Simulation summary

We ran RPBE//rev-vdW-DF2 on CH3CH2CH2C* → CH3CH2CHC* + H* on Ni/Si-terminated NiSi(111) and found that its activation energy from the adsorbed reactant is 0.86 eV.
When ruthenium aluminide (Pm-3m) is calculated with DFT (r2SCAN) (remark: not checked against measurements), the ballistic conductance per cross-sectional area of the bulk crystal for [111] transport at 300 K is 1.39 ×10¹⁵ S/m².
We ran DFT (PBEsol) on the band of the bend of OH bonded to Si (mixed with the antisymmetric Si-O stretch of OH bonded to Si; motion of the slab's own bonds; the 2nd highest in wavenumber of 4 such; one mode per cell) at the reacting site before the step O-H* + HfCl4 → O-HfCl3* + HCl on a-SiO2 with 4.1 surface OH sites per nm² (1.5 nm² surface cell) (remark: not checked against measurements; one small patch, and a learned potential made the glass; rough, from few k-points) and found that its integrated IR absorption intensity per cell, summed over both in-plane polarisations is 27 km/mol.
When the elementary step Al(CH3)2* + CoCl2* → Al(CH3)2Cl* + CoCl* on Al/Co-terminated CoAl(110) is calculated with harmonic transition-state theory on optB88-vdW//rev-vdW-DF2 (remark: the same calculation in rev-vdW-DF2 missed its lab check on barriers; the saddle has no imaginary mode on a rigid slab; close to its periodic image, so may depend on the cell's size; a lower path, on which other bonds change too, may exist; the barrier may be too low, as DFT didn't follow the whole path), the log10 of the forward rate constant in site⁻¹ s⁻¹ at 200 °C and unit coverages is 8.5, the log10 of the forward rate constant in site⁻¹ s⁻¹ at 300 °C and unit coverages is 9.1 and the log10 of the forward rate constant in site⁻¹ s⁻¹ at 400 °C and unit coverages is 9.5.
When CH2NH2 on Cu(111) is calculated with rev-vdW-DF2, the sum of net atomic Bader charges over the adsorbate is -0.13 e, the change in work function due to adsorption of one adsorbate per 0.9 nm² is -0.93 eV and the highest adsorbate normal-mode frequency (harmonic approximation) is 3445 1/cm.
When the reaction CH3CH2CHC* → CH3CHCHC* + H* on Al/Ni-terminated NiAl(110) is calculated with harmonic transition-state theory on r2SCAN+rVV10//rev-vdW-DF2 (remark: the same calculation in rev-vdW-DF2 missed its lab check on barriers), the 200 °C forward rate constant, log10(k/s⁻¹) is 3.0, the 300 °C forward rate constant, log10(k/s⁻¹) is 4.6, the 400 °C forward rate constant, log10(k/s⁻¹) is 5.8 and the log10 of the reverse rate coefficient in s⁻¹ per surface site at 300 °C, for unit coverages of the reacting species is 5.8.
When the gas-phase reaction IrF6 + CH3OH → Ir(CH3O)F5 + HF is calculated with PBE0-D3(BJ)//ωB97X-D3(BJ) (remark: the same calculation in ωB97M-V missed its lab check on activation energies; strong spin-orbit coupling is left out), the ΔH‡(298 K) from separated reactants on the quartet surface is 101.7 kJ mol⁻¹.
When the band of the torsion of OH bonded to Hf (the lower in wavenumber of 2 such; one mode per cell) at the reacting site after the step O-H* + HfI4 → O-HfI3* + HI on hydroxylated monoclinic HfO2(-111) slab carrying 2.3 bridging and 2.3 terminal OH groups per square nanometer (1.3 nm² surface cell) is calculated with r2SCAN+rVV10 (remark: such values missed their lab check in r2SCAN+rVV10; the product may have lower forms; less sure, as it couples to atoms that were held), the harmonic frequency is 479 1/cm and the harmonic band position after H → D exchange is 355 1/cm.
When a Cl atom (bonded to Si, and to Ir of the surface; one of 2 alike) of intact adsorbed SiHCl3 on Ir(111) surface with a 1/4 ML (2×2) oxygen overlayer in fcc hollow sites (coverage 0.98 × 10¹⁴ cm⁻²) is calculated with PBEsol ΔSCF on r2SCAN+rVV10 geometries (remark: its lab check passed, but had no case like this; partly dissociated, with a bond stretched by over 18%; at best metastable, as a reacted form is lower), the Fermi-referenced Cl 2p3/2 XPS binding energy calibrated to a single measured peak is 198.16 eV.
When a Ga atom (bonded to 5 O at 1.85 to 2.05 Å) in amorphous InGaZnO4 (defect-free, quenched sample 7) is calculated with HSE06 on r2SCAN geometries (remark: such values missed their lab check; a learned potential made the glass), the C_Q (e²qQ/h) of ⁷¹Ga is 17.1 MHz.
We ran r2SCAN-D4//PBE0-D3(BJ) on the gas-phase reaction ZnMe(OtBu) → ZnMe(OH) + Me2C=CH2 (remark: not checked against measurements) and found that its enthalpy of activation at 298 K (one step) is 230.5 kJ mol⁻¹.
When the reaction C3H4F3S* → C3H3F3 + S* + H* at a full inhibitor layer of CF3C2H4SH (bound by CF3C2H4SH + NH2* → C3H4SF3* + NH3; 3.4 per nm²) on amorphous Si3N4 with 4.3 NH2 and 4.3 NH per nm² (1.16 nm² cell) is calculated with transition-state theory on optB88-vdW//r2SCAN+rVV10 (remark: r2SCAN+rVV10 missed its lab check on layers' densities and losses; its edge-sharing tetrahedra may be unusually reactive; one patch of a glass that a learned potential made; the loss may only thin the layer; the slab has a lower form), the log10 of the net turnover frequency in s⁻¹ at 150 °C, neglecting competing reactions is -7.9, the log10 of the net turnover frequency in s⁻¹ at 250 °C, neglecting competing reactions is -3.9, the log10 of the net turnover frequency in s⁻¹ at 350 °C, neglecting competing reactions is -1.2 and the log10 of the net turnover frequency in s⁻¹ at 450 °C, neglecting competing reactions is 0.8.
We ran harmonic transition-state theory on optB88-vdW//rev-vdW-DF2 on PF* dissociation into F* + P* over Si-terminated IrSi(011) (axis order b < a < c) (remark: the same calculation in rev-vdW-DF2 missed its lab check on barriers) and found that its 200 °C forward rate constant, log10(k/s⁻¹) is 11.2, its 300 °C forward rate constant, log10(k/s⁻¹) is 11.4, its 400 °C forward rate constant, log10(k/s⁻¹) is 11.6 and its log10 of the reverse rate coefficient in s⁻¹ per surface site at 300 °C, for unit coverages of the reacting species is 4.5.
When TS2 of Si-N scission by H3PO4(aq) (silicon nitride modeled as the cluster Si(NHSiH3)(OH)2-NHSiH3) (3 further explicit waters, etchant at 1 mol/L, associative path; at this point: Si-N breaks) is calculated with ωB97M-V/SMD//B3LYP-D4, the Wiberg bond index (WBI) for the Si-N bond to the departing group is 0.14, the IAO net charge q(Si) of the central atom is 1.84 e and the IAO partial charge of the leaving nitrogen atom is -0.99 e.
We ran transition-state theory on ωB97M-V//r2SCAN+rVV10 on dicarbonyl(methylcyclopentadienyl)(nitrosyl)molybdenum adsorbed on a full inhibitor layer of aniline (bound by aniline + OH* → C6H6N* + H2O; 4.5 per nm²) on amorphous Al2O3 with 7.2 OH per nm² (1.11 nm² cell, gas at 10 Pa) (remark: not checked against measurements; one patch of a glass that a learned potential made; the slab has a lower form; with estimated vibrations) and found that its log10 of the equilibrium fractional coverage of the molecular (non-dissociated) precursor state at 250 °C, ignoring its reactions is -8.3.
When a free-standing 0.76 nm diameter [001] nanowire of platinum silicide (Pnma) (wire stoichiometry Pt9Si9, 18 atoms in the 1D unit cell, temperature 300 K, axial current flow) is calculated with DFT (r2SCAN) (remark: not checked against measurements; partly reconstructed from the ideal cut), the ballistic conductance at E − EF = -0.2 eV is 1.90 G₀, the ballistic conductance at E − EF = -0.1 eV is 1.82 G₀, the ballistic conductance at E − EF = +0.1 eV is 2.64 G₀ and the ballistic conductance at E − EF = +0.2 eV is 2.38 G₀.